compound	symmetry	case	theory	remark	result
La1 Ni1 O4	P-1, no. 2	(011) slab, O-terminated, with LaNi beneath, from the bulk band edges	HSE06 hybrid DFT	-	CBM depth below vacuum 3.70 eV
Ge1 Pd2 Sr2	Fdd2, no. 43	(100) slab, SrPd-terminated, with SrPd and Ge beneath	r2SCAN meta-GGA	-	WF 2.71 eV
In3AlP4	P-43m	(210) surface, ending in P over InAl, from the bulk band edges	HSE06 hybrid DFT	-	IP 5.45 eV
beta-Si<sub>3</sub>N<sub>4</sub>	-	carbon atom occupying a silicon lattice site paired with oxygen at an interstitial site (C<sub>Si</sub>–O<sub>i</sub>)	PBE0	C_Si–O_i(0) can rearrange into a lower defect; C_Si–O_i can rearrange into a lower defect	pair binding energy (positive if bound) for C<sub>Si</sub><sup>0</sup> + O<sub>i</sub><sup>0</sup> ⇌ (C<sub>Si</sub>–O<sub>i</sub>)<sup>0</sup> 1.55 eV
Ag1 Ba1 Sb1	P6<sub>3</sub>/mmc, no. 194	barium vacancy defect (Vac<sub>Ba</sub>), under the most favorable growth conditions for the defect	r2SCAN+rVV10 with HSE06 band edges	-	formation energy (E<sub>F</sub> = E<sub>g</sub>/2) 0.78 eV
Mn1 Pd2 Sn1	Fm-3m, no. 225	(111) slab, Mn-terminated, with Pd beneath	r2SCAN meta-GGA	-	WF 3.70 eV
Nd1 Os2 Si2	I4/mmm, no. 139	(103) slab, Os-terminated, with Si beneath	r2SCAN meta-GGA	-	specific surface energy 1.94 J/m²
Mg2 O4 Si1	Cmc2<sub>1</sub>, no. 36	lithium atom occupying a magnesium lattice site (Li<sub>Mg</sub>), crystallographic site 4a located at 0, 0.36, 0.17	r2SCAN with HSE06 band edges	further charges may be stable	PL band width W(300 K) for electron capture by the 0 state 0.86 eV
olivine-type Mg<sub>2</sub>SiS<sub>4</sub>	-	nickel atom occupying a magnesium lattice site (Ni<sub>Mg</sub>), crystallographic site 4a located at 0, 0, 0	r2SCAN with HSE06 band edges	-	PL FWHM (300 K, hole capture, initial charge -1) 0.35 eV
Hf1 O4 Si1	I4<sub>1</sub>/amd, no. 141	oxygen–silicon divacancy (Vac<sub>O</sub>–Vac<sub>Si</sub>)	r2SCAN meta-GGA	v_O–v_Si(+2) can rearrange into a lower defect; the host may rearrange around v_O–v_Si(+2); the host may rearrange around v_O–v_Si(+1); v_O–v_Si can rearrange into a lower defect	(2+/1+) CTL above the VBM 0.59 eV
orthorhombic perovskite CaTiO<sub>3</sub>	-	titanium on the calcium site (Ti<sub>Ca</sub>), under the most favorable growth conditions for the defect	r2SCAN with HSE06 band edges	further charges may be stable; By its imaginary polar vibration the perfect crystal would distort at 0 K, and these numbers are for the undistorted form	formation energy in the +2 charge state with the Fermi level at the valence band maximum -6.19 eV; formation energy in the +1 charge state with the Fermi level at the valence band maximum -2.79 eV
Al1 F5 Fe1	Immm, no. 71	(010) slab, F-terminated, with FeAlF<sub>3</sub> beneath	r2SCAN+U	-	energy of filled surface states above the top of the valence band 0.51 eV; onset of empty surface states below the bulk CB edge 0.17 eV; mean in-plane tensile surface stress 0.9 N/m